Compound & Symmetry & Functional & Remark & Result & observed \\
\hline
Ag2ZnSnTeS3 & Cm & Boltzmann equation in r2SCAN & - & r2SCAN BTE coherent share of κ_lat at 300 K 12.38 %; κ_ph anisotropy ratio (max/min, 300 K, r2SCAN-BTE) 1.64; 300 K lattice thermal conductivity (LTC) in the lowest-κ direction from r2SCAN Boltzmann transport calculations 0.68 W m-1 K-1; mean phonon Γ/ω (r2SCAN, 300 K) 4.9 %; direction-averaged lattice contribution to the thermal conductivity at 300 K from Boltzmann transport theory at the r2SCAN level 0.91 W m-1 K-1 & - \\
Ga4GeBi2Te & I-42m & Boltzmann equation in r2SCAN+rVV10 & - & r2SCAN BTE coherent share of κ_lat at 300 K 0.73 %; mean fractional phonon linewidth ⟨Γ/ω⟩ at T = 300 K from vdW-corrected r²SCAN 1.0 % & - \\
high-temperature clinoenstatite (MgSiO3) & C2/c & Boltzmann equation in r2SCAN & - & r2SCAN BTE coherent share of κ_lat at 300 K 7.48 %; κ_ph anisotropy ratio (max/min, 300 K, r2SCAN-BTE) 1.97; 300 K lattice thermal conductivity (LTC) in the lowest-κ direction from r2SCAN Boltzmann transport calculations 6.16 W m-1 K-1; average phonon linewidth-to-frequency ratio at 300 K from the Boltzmann transport equation with r2SCAN 1.49 %; direction-averaged lattice contribution to the thermal conductivity at 300 K from Boltzmann transport theory at the r2SCAN level 8.36 W m-1 K-1 & MgSiO3 (enstatite, Pbca): thermal conductivity 4.47 W/(m K) (293 K) \\
skippenite (Bi2TeSe2) & R-3m & Boltzmann equation in r2SCAN+rVV10 & - & r2SCAN BTE coherent share of κ_lat at 300 K 7.02 %; κ_ph anisotropy ratio (max/min, 300 K, r2SCAN-BTE) 2.75; 300 K lattice thermal conductivity (LTC) in the lowest-κ direction from r2SCAN Boltzmann transport calculations 0.79 W m-1 K-1; average phonon linewidth-to-frequency ratio at 300 K from the Boltzmann transport equation with r2SCAN 3.41 %; direction-averaged lattice thermal conductivity κ_L at 300 K from dispersion-corrected r2SCAN 1.71 W m-1 K-1 & thermal conductivity 1.45 W/(m K) (total, n-type) \\
Sr3Al3N5 & P-1 & Boltzmann equation in r2SCAN & - & r2SCAN BTE coherent share of κ_lat at 300 K 6.75 %; κ_ph anisotropy ratio (max/min, 300 K, r2SCAN-BTE) 1.36; lattice thermal conductivity along the least conductive direction at 300 K (r2SCAN) 4.74 W m-1 K-1; average phonon linewidth-to-frequency ratio at 300 K from the Boltzmann transport equation with r2SCAN 1.34 %; direction-averaged lattice contribution to the thermal conductivity at 300 K from Boltzmann transport theory at the r2SCAN level 5.39 W m-1 K-1 & - \\
Sr5Ag2O8 & I4/mmm & Boltzmann equation in r2SCAN & - & r2SCAN BTE coherent share of κ_lat at 300 K 9.39 %; κ_ph anisotropy ratio (max/min, 300 K, r2SCAN-BTE) 1.18; 300 K lattice thermal conductivity (LTC) in the lowest-κ direction from r2SCAN Boltzmann transport calculations 4.24 W m-1 K-1; average phonon linewidth-to-frequency ratio at 300 K from the Boltzmann transport equation with r2SCAN 2.75 %; directionally averaged lattice contribution to the thermal conductivity at 300 K (DFT, r2SCAN) 4.49 W m-1 K-1 & - \\
GaS2 & P-1 & Boltzmann equation in r2SCAN+rVV10 & relaxed again to a b axis 17% shorter than its try's & r2SCAN BTE coherent share of κ_lat at 300 K 1.37 %; κ_ph anisotropy ratio (max/min, 300 K, r2SCAN-BTE) 9.78; 300 K lattice thermal conductivity (LTC) in the lowest-κ direction from r2SCAN Boltzmann transport calculations 1.17 W m-1 K-1; average phonon linewidth-to-frequency ratio at 300 K from the Boltzmann transport equation with r2SCAN 1.78 %; direction-averaged lattice contribution to the thermal conductivity at 300 K from Boltzmann transport theory at the r2SCAN level 6.62 W m-1 K-1 & - \\
Sr6ScAl(BO3)6 & R-3 & Boltzmann equation in r2SCAN & - & r2SCAN BTE coherent share of κ_lat at 300 K 14.01 %; κ_ph anisotropy ratio (max/min, 300 K, r2SCAN-BTE) 1.32; lattice thermal conductivity along the least conductive direction at 300 K (r2SCAN) 2.63 W m-1 K-1; average phonon linewidth-to-frequency ratio at 300 K from the Boltzmann transport equation with r2SCAN 1.99 %; direction-averaged lattice contribution to the thermal conductivity at 300 K from Boltzmann transport theory at the r2SCAN level 2.91 W m-1 K-1 & - \\
wurtzite-derived MgGeN2 & - & Boltzmann equation in r2SCAN & - & r2SCAN BTE coherent share of κ_lat at 300 K 0.40 %; κ_ph anisotropy ratio (max/min, 300 K, r2SCAN-BTE) 1.08; 300 K lattice thermal conductivity (LTC) in the lowest-κ direction from r2SCAN Boltzmann transport calculations 62.58 W m-1 K-1; average phonon linewidth-to-frequency ratio at 300 K from the Boltzmann transport equation with r2SCAN 0.41 %; directionally averaged lattice contribution to the thermal conductivity at 300 K (DFT, r2SCAN) 65.4 W m-1 K-1 & - \\
Ca(N3)2 & Fddd & Boltzmann equation in r2SCAN & - & r2SCAN BTE coherent share of κ_lat at 300 K 22.57 %; κ_ph anisotropy ratio (max/min, 300 K, r2SCAN-BTE) 1.63; 300 K lattice thermal conductivity (LTC) in the lowest-κ direction from r2SCAN Boltzmann transport calculations 1.77 W m-1 K-1; average phonon linewidth-to-frequency ratio at 300 K from the Boltzmann transport equation with r2SCAN 4.65 %; directionally averaged lattice contribution to the thermal conductivity at 300 K (DFT, r2SCAN) 2.46 W m-1 K-1 & - \\
MgSn2O3 & Pnma & Boltzmann equation in r2SCAN & - & r2SCAN BTE coherent share of κ_lat at 300 K 8.94 %; κ_ph anisotropy ratio (max/min, 300 K, r2SCAN-BTE) 2.29; 300 K lattice thermal conductivity (LTC) in the lowest-κ direction from r2SCAN Boltzmann transport calculations 2.76 W m-1 K-1; average phonon linewidth-to-frequency ratio at 300 K from the Boltzmann transport equation with r2SCAN 2.98 %; direction-averaged lattice contribution to the thermal conductivity at 300 K from Boltzmann transport theory at the r2SCAN level 4.02 W m-1 K-1 & - \\
La4Ga6O15 & Ima2 & Boltzmann equation in r2SCAN & - & r2SCAN BTE coherent share of κ_lat at 300 K 55.43 %; average phonon linewidth-to-frequency ratio at 300 K from the Boltzmann transport equation with r2SCAN 4.81 % & - \\
chalcopyrite MgSnAs2 & - & Boltzmann equation in r2SCAN+rVV10 & - & r2SCAN BTE coherent share of κ_lat at 300 K 0.93 %; κ_ph anisotropy ratio (max/min, 300 K, r2SCAN-BTE) 1.04; 300 K lattice thermal conductivity (LTC) in the lowest-κ direction from r2SCAN Boltzmann transport calculations 12.87 W m-1 K-1; average phonon linewidth-to-frequency ratio at 300 K from the Boltzmann transport equation with r2SCAN 0.76 %; direction-averaged lattice contribution to the thermal conductivity at 300 K from Boltzmann transport theory at the r2SCAN level 13.05 W m-1 K-1; average lattice thermal conductivity at 300 K for a grain size of 20 nm (r2SCAN+rVV10) 2.39 W m-1 K-1 & - \\
Cs3Cu3P2 & R-3m & Boltzmann equation in r2SCAN & - & r2SCAN BTE coherent share of κ_lat at 300 K 30.53 %; maximum-to-minimum directional phonon thermal conductivity ratio at 300 K from the r²SCAN functional 1.21; lattice thermal conductivity along the least conductive direction at 300 K (r2SCAN) 0.57 W m-1 K-1; mean phonon Γ/ω (r2SCAN, 300 K) 7.8 %; direction-averaged lattice contribution to the thermal conductivity at 300 K from Boltzmann transport theory at the r2SCAN level 0.65 W m-1 K-1 & - \\
Cu2HgSiTe2Se2 & Fmm2 & Boltzmann equation in r2SCAN+rVV10 & - & r2SCAN BTE coherent share of κ_lat at 300 K 10.72 %; κ_ph anisotropy ratio (max/min, 300 K, r2SCAN-BTE) 1.38; 300 K lattice thermal conductivity (LTC) in the lowest-κ direction from r2SCAN Boltzmann transport calculations 0.76 W m-1 K-1; average phonon linewidth-to-frequency ratio at 300 K from the Boltzmann transport equation with r2SCAN 4.23 %; direction-averaged lattice contribution to the thermal conductivity at 300 K from Boltzmann transport theory at the r2SCAN level 0.94 W m-1 K-1 & - \\
ordered CdSe0.75S0.25 & Pmn2_1 & Boltzmann equation in r2SCAN+rVV10 & - & r2SCAN BTE coherent share of κ_lat at 300 K 3.00 %; κ_ph anisotropy ratio (max/min, 300 K, r2SCAN-BTE) 1.13; 300 K lattice thermal conductivity (LTC) in the lowest-κ direction from r2SCAN Boltzmann transport calculations 4.41 W m-1 K-1; average phonon linewidth-to-frequency ratio at 300 K from the Boltzmann transport equation with r2SCAN 2.50 %; direction-averaged lattice contribution to the thermal conductivity at 300 K from Boltzmann transport theory at the r2SCAN level 4.67 W m-1 K-1 & - \\